## Mg$_{4}$CdTe$_{5}$ (No. 82)
DD-r2SCANH with spin-orbit coupling results
calculated band gap: 3.41 eV

## CsCr$_{2}$F$_{6}$ (No. 12)
r2SCAN+U results
volume per atom: 16.0 Å³/atom